Formula & Space group & Case & Theory & Remark & Result \\
\hline
monoclinic hafnium oxide & - & oxygen self-interstitial, net spin 1 μB at charge +1 and 0 μB at charge 0 & HISS & such values missed their lab check & vertical transition energy for radiative electron capture, initial charge state +1 3.30 eV \\
alpha-quartz SiO2 & P3221 & Ga on Si's site, net spin 2 μB at charge +1 and 1 μB at charge 0, in a metastable form at charge 0 & HSE06 & such energies were too low in their lab check & vertical transition energy for radiative electron capture, initial charge state +1 6.47 eV; vertical absorption energy for exciting a valence band electron to the defect at charge +1 1.35 eV \\
wurtzite gallium nitride & P63mc & iridium substitutional on gallium, net spin 1 μB at charge +1 and 2 μB at charge 0 & HISS & such values missed their lab check & vertical transition energy for radiative electron capture, initial charge state +1 1.24 eV; vertical optical transition energy for electron ionization at q = 0 2.60 eV; vertical transition energy for radiative hole capture, initial charge state 0 1.46 eV; vertical absorption energy for exciting a valence band electron to the defect at charge +1 2.82 eV \\
β-silicon nitride & P63/m & silver at an interstitial site, net spin 0 μB at charge +1 and 1 μB at charge 0 & HSE06 & such energies were too low in their lab check & vertical transition energy for radiative electron capture, initial charge state +1 0.46 eV; vertical optical transition energy for electron ionization at q = 0 2.14 eV; vertical transition energy for radiative hole capture, initial charge state 0 3.62 eV; vertical absorption energy for exciting a valence band electron to the defect at charge +1 5.31 eV \\
IGZO & P2/m & cobalt substitutional on gallium, with its cations ordered, net spin 3 μB at charge +1 and 4 μB at charge 0 & HSE06 & the spin is unsure; such energies were too low in their lab check & vertical transition energy for radiative electron capture, initial charge state +1 1.56 eV; vertical absorption energy for exciting a valence band electron to the defect at charge +1 1.46 eV \\
4H-SiC & P63mc & interstitial Ni, net spin 2 μB at charge +2 and 1 μB at charge +1, in a metastable form at charge +1 & HSE06 & such energies were too low in their lab check & vertical transition energy for radiative electron capture, initial charge state +2 2.13 eV; vertical absorption energy for exciting a valence band electron to the defect at charge +2 1.01 eV \\
corundum (alumina) & - & rhodium at an interstitial site, net spin 1 μB at charge +2 and 2 μB at charge +1 & r2SCAN & such energies were too low in their lab check & vertical transition energy for radiative electron capture, initial charge state +2 2.40 eV; vertical optical transition energy for electron ionization at q = +1 5.47 eV; vertical transition energy for radiative hole capture, initial charge state +1 1.68 eV; vertical absorption energy for exciting a valence band electron to the defect at charge +2 4.75 eV \\
diamond cubic silicon & Fd-3m & rhenium at an interstitial site, net spin 0 μB at charge +1 and 1 μB at charge 0 & r2SCAN & such energies were too low in their lab check & vertical transition energy for radiative electron capture, initial charge state +1 0.26 eV; vertical optical transition energy for electron ionization at q = 0 0.30 eV; vertical transition energy for radiative hole capture, initial charge state 0 0.47 eV; vertical absorption energy for exciting a valence band electron to the defect at charge +1 0.51 eV \\